Simulation summary

We ran DFT-PBEsol on tetragonal YAu3Ge [#99] and found that its basal-plane ρλ is 13.60 10⁻¹⁶ Ω m², its ρ0 × λ (∥ c) is 13.84 10⁻¹⁶ Ω m², its Hill-averaged Poisson ratio is 0.385, its longitudinal sound speed in the polycrystalline material is 3.570 km s⁻¹, its polycrystalline transverse sound velocity is 1.545 km s⁻¹ and its ΘD (elastic) is 192.2 K.

When rock-salt TiN [#225] (+1.5% isotropic strain within the (001) plane) is calculated with r²SCAN+D3(BJ), the basal-plane ρλ is 6.146 10⁻¹⁶ Ω m², the ρ0 × λ (∥ c) is 5.952 10⁻¹⁶ Ω m², the strain energy per atom is 9.325 meV per atom and the average of the two in-plane principal stresses (tension taken as positive) is 10.05 GPa.

We ran DFT-PBEsol on rhombohedral Y2N [#166] and found that its basal-plane ρλ is 12.10 10⁻¹⁶ Ω m² and its ρ0 × λ (∥ c) is 40.07 10⁻¹⁶ Ω m².

We ran DFT-PBEsol on IrNiSi [P42/mmc] and found that its basal-plane ρλ is 9.576 10⁻¹⁶ Ω m², its ρ0 × λ (∥ c) is 12.51 10⁻¹⁶ Ω m², its Hill-averaged Poisson ratio is 0.345, its longitudinal sound speed in the polycrystalline material is 5.442 km s⁻¹, its polycrystalline transverse sound velocity is 2.644 km s⁻¹ and its ΘD (elastic) is 372.0 K.

We ran DFT-PBEsol on trigonal LaAu2AgGa2 [#164] and found that its basal-plane ρλ is 10.76 10⁻¹⁶ Ω m², its ρ0 × λ (∥ c) is 21.24 10⁻¹⁶ Ω m², its Hill-averaged Poisson ratio is 0.349, its longitudinal sound speed in the polycrystalline material is 3.651 km s⁻¹, its polycrystalline transverse sound velocity is 1.757 km s⁻¹ and its ΘD (elastic) is 217.0 K.

When Y2NiCuC [P4/mmm] is calculated with DFT-PBEsol, the basal-plane ρλ is 16.58 10⁻¹⁶ Ω m², the ρ0 × λ (∥ c) is 7.727 10⁻¹⁶ Ω m², the Hill-averaged Poisson ratio is 0.295, the longitudinal sound speed in the polycrystalline material is 5.513 km s⁻¹, the polycrystalline transverse sound velocity is 2.973 km s⁻¹ and the ΘD (elastic) is 382.8 K.

When tetragonal TiIrGeSi [#99] (constrained to the RuIrGeSi lattice) is calculated with DFT-r2SCAN, the basal-plane ρλ is 12.13 10⁻¹⁶ Ω m² and the ρ0 × λ (∥ c) is 13.53 10⁻¹⁶ Ω m².

We ran DFT-PBEsol on tetragonal IrCuGa4 [#123] and found that its basal-plane ρλ is 8.485 10⁻¹⁶ Ω m², its ρ0 × λ (∥ c) is 9.585 10⁻¹⁶ Ω m², its Hill-averaged Poisson ratio is 0.401, its longitudinal sound speed in the polycrystalline material is 4.024 km s⁻¹, its polycrystalline transverse sound velocity is 1.638 km s⁻¹ and its ΘD (elastic) is 217.6 K.

We ran DFT-r2SCAN on rhombohedral VMoC2 [#160] and found that its basal-plane ρλ is 12.59 10⁻¹⁶ Ω m² and its ρ0 × λ (∥ c) is 7.313 10⁻¹⁶ Ω m².

We ran DFT-r2SCAN on TaAg3 [P-6m2] and found that its basal-plane ρλ is 8.703 10⁻¹⁶ Ω m².

When Hf3AuCu2 [P4/mmm] is calculated with DFT-PBEsol, the basal-plane ρλ is 10.85 10⁻¹⁶ Ω m², the ρ0 × λ (∥ c) is 23.70 10⁻¹⁶ Ω m², the Hill-averaged Poisson ratio is 0.419, the longitudinal sound speed in the polycrystalline material is 3.620 km s⁻¹, the polycrystalline transverse sound velocity is 1.352 km s⁻¹ and the ΘD (elastic) is 177.1 K.

When rhombohedral TiPdS2 [#166] is calculated with DFT-r2SCAN, the basal-plane ρλ is 31.64 10⁻¹⁶ Ω m² and the ρ0 × λ (∥ c) is 22.02 10⁻¹⁶ Ω m².

When Au2In [I4/mmm] is calculated with DFT-r2SCAN, the basal-plane ρλ is 9.024 10⁻¹⁶ Ω m² and the ρ0 × λ (∥ c) is 9.900 10⁻¹⁶ Ω m².

When hexagonal LaPtP [#194] is calculated with DFT-PBEsol, the basal-plane ρλ is 25.44 10⁻¹⁶ Ω m², the ρ0 × λ (∥ c) is 58.86 10⁻¹⁶ Ω m², the Hill-averaged Poisson ratio is 0.321, the longitudinal sound speed in the polycrystalline material is 4.458 km s⁻¹, the polycrystalline transverse sound velocity is 2.290 km s⁻¹ and the ΘD (elastic) is 278.7 K.

We ran DFT-r2SCAN on La2InAl [P4/mmm] and found that its basal-plane ρλ is 33.83 10⁻¹⁶ Ω m² and its ρ0 × λ (∥ c) is 32.49 10⁻¹⁶ Ω m².

When tetragonal Y2HfInN [#123] is calculated with DFT-PBEsol, the basal-plane ρλ is 12.68 10⁻¹⁶ Ω m², the ρ0 × λ (∥ c) is 16.00 10⁻¹⁶ Ω m², the Hill-averaged Poisson ratio is 0.238, the longitudinal sound speed in the polycrystalline material is 5.008 km s⁻¹, the polycrystalline transverse sound velocity is 2.937 km s⁻¹ and the ΘD (elastic) is 356.7 K.

We ran DFT-PBEsol on tetragonal PdNi2Sn [#123] and found that its basal-plane ρλ is 40.45 10⁻¹⁶ Ω m², its ρ0 × λ (∥ c) is 27.93 10⁻¹⁶ Ω m², its Hill-averaged Poisson ratio is 0.313, its longitudinal sound speed in the polycrystalline material is 5.271 km s⁻¹, its polycrystalline transverse sound velocity is 2.750 km s⁻¹ and its ΘD (elastic) is 384.0 K.

When tetragonal Au3Sb [#139] is calculated with DFT-r2SCAN, the basal-plane ρλ is 11.62 10⁻¹⁶ Ω m² and the ρ0 × λ (∥ c) is 11.79 10⁻¹⁶ Ω m².

We ran TM on tetragonal MoRuAl [#107] and found that its basal-plane ρλ is 11.90 10⁻¹⁶ Ω m² and its ρ0 × λ (∥ c) is 11.85 10⁻¹⁶ Ω m².

When tetragonal HfPdZnSi2 [#119] is calculated with DFT-PBEsol, the basal-plane ρλ is 22.18 10⁻¹⁶ Ω m², the ρ0 × λ (∥ c) is 31.31 10⁻¹⁶ Ω m², the Hill-averaged Poisson ratio is 0.348, the longitudinal sound speed in the polycrystalline material is 5.060 km s⁻¹, the polycrystalline transverse sound velocity is 2.443 km s⁻¹ and the ΘD (elastic) is 331.1 K.

We ran DFT-PBEsol on Ag5Y [P4/mmm] and found that its basal-plane ρλ is 14.17 10⁻¹⁶ Ω m², its ρ0 × λ (∥ c) is 10.22 10⁻¹⁶ Ω m² and its Hill-averaged Poisson ratio is 0.406.

When tetragonal YAgNiB2C [#119] is calculated with DFT-PBEsol, the basal-plane ρλ is 9.631 10⁻¹⁶ Ω m², the ρ0 × λ (∥ c) is 15.28 10⁻¹⁶ Ω m², the Hill-averaged Poisson ratio is 0.329, the longitudinal sound speed in the polycrystalline material is 6.216 km s⁻¹, the polycrystalline transverse sound velocity is 3.142 km s⁻¹ and the ΘD (elastic) is 458.6 K.

We ran BEEF-vdW on HfNiAg [I4mm] and found that its basal-plane ρλ is 14.15 10⁻¹⁶ Ω m² and its ρ0 × λ (∥ c) is 19.54 10⁻¹⁶ Ω m².

We ran rMS-RPBEl on hexagonal MoAs [#187] (-3% [0001] uniaxial strain) and found that its basal-plane ρλ is 13.61 10⁻¹⁶ Ω m², its ρ0 × λ (∥ c) is 10.09 10⁻¹⁶ Ω m², its strain energy per atom is 14.19 meV per atom and its uniaxial stress (tension positive) is -9.441 GPa.